zinc-blende gallium phosphide, S–vacancy defect pair (S_P–V_Ga), charge 0, spin 1, about C3v symmetry, nucleus: P with 4 Ga at 2.36 to 2.38 Å, 3.93 Å from the atom with the most spin, mean of 6 alike
functional: r2SCAN on HSE06 geometries
remark: the isotropic part lacks core polarization
isotropic ³¹P hyperfine coupling a: 18.4 MHz
axial ³¹P hyperfine coupling b (A∥ = a + 2b): 8.37 MHz